{"formula": "H at an O vacancy site in amorphous In Zn oxide with In and Zn in the atomic ratio 5:1", "case": "charge -1, with H bonded to In at 2.01 Å, In at 2.06 Å, and 2.57 Å from the nearest O", "xc": "r2SCAN", "remark": "a learned potential made the glass; this method's wavenumbers just missed their lab check", "highest harmonic vibrational frequency of H [cm^-1]": 1094, "q_Bader(H) [e]": -0.50}
{"formula": "substitutional H on an O site (H_O) in amorphous InGaZnO4 quenched at 270 K/ps", "case": "charge -1, with H bonded to Zn at 1.60 Å, Zn at 1.76 Å, and 2.64 Å from the nearest O", "xc": "r2SCAN", "remark": "a learned potential made the glass; this method's wavenumbers just missed their lab check", "highest harmonic vibrational frequency of H [cm^-1]": 1583, "q_Bader(H) [e]": -0.45}
{"formula": "hydrogen interstitial defect in a-In-Ga-O, In/Ga = 1/2", "case": "charge -1, with H bonded to In at 1.85 Å, In at 1.97 Å, and 2.45 Å from the nearest O", "xc": "r2SCAN", "remark": "a learned potential made the glass; this method's wavenumbers just missed their lab check", "highest harmonic vibrational frequency of H [cm^-1]": 1400, "q_Bader(H) [e]": -0.44}
{"formula": "one H trapped in an O vacancy in amorphous Ga2O3", "case": "charge +1, with H bonded to Ga at 1.54 Å, and 2.46 Å from the nearest O", "xc": "r2SCAN", "remark": "a learned potential made the glass; this method's wavenumbers just missed their lab check", "highest harmonic vibrational frequency of H [cm^-1]": 2011, "q_Bader(H) [e]": -0.38}